Calculated properties

compound; symmetry; case; functional; distance from the N atom to its nearest neighbour, Se (charge -1) [Å]
rock-salt PbSe; Fm-3m; interstitial N; DD-RSH-CAM; 1.85